{"formula": "h-BN", "case": "N vacancy complexed with substitutional Si on the B site, at the measured lattice, charge +1, spin 1/2, about C2 symmetry, nucleus: B with 2 N at 1.41 to 1.42 Å, with the most spin, mean of 2 alike", "xc": "r²SCAN on HSE06 geometries", "remark": "the sign means little, as η is near 1", "¹¹B quadrupolar coupling constant C_Q [MHz]": 3.36}